First-principles data

crystal & case & method & remark & electron transfer to the electrode from the defect (QTAIM/Bader), number of electrons & shortest cross-vacancy Hf-Hf distance [Å] \\
\hline
O vacancy in a stack of amorphous HfO2 and amorphous SiO2 between TiN(001) electrodes with 1.7 more O per nm² & 4.5 Å from the electrode's outer plane at interface 1 (with the amorphous HfO2), in the amorphous HfO2, at a site bonded to 3 Hf, 8.6×10¹³ per cm² & r²SCAN & one site in one model; only metastable here & 0.01 & 3.38 \\